LiInI4O12 [P-1], sheet, 2 layers by GAM → electron affinity 3.35 eV
FGaS, tin at the gallium position in a sheet, 1-in-12 replacement by r2SCAN meta-GGA (remark: doubtful) → electron affinity 5.83 eV
Mn3PtS8 [No. 166], isolated sheet, 2L by HSE06 hybrid DFT → electron affinity 5.52 eV
(010) Mg2Pb2Se3Te surface [No. 1], 8.3 Å thin film by DFT-LDA → electron affinity 3.72 eV
BeGeSb2 [I-42d], (110) surface, 10.3 Å film by r2SCAN+D3(BJ) → electron affinity 4.67 eV
InSiO3 [P-31m], (11-20) surface, 7.1 Å film by GGA-PBEsol → electron affinity 4.82 eV
(001) F2HNa surface [No. 58], 10.3 Å thin film by GGA-PBEsol → electron affinity 1.52 eV
ScBr3, Se substituting for Br in a sheet, 4.17% Se by HSE06 hybrid DFT → electron affinity 5.60 eV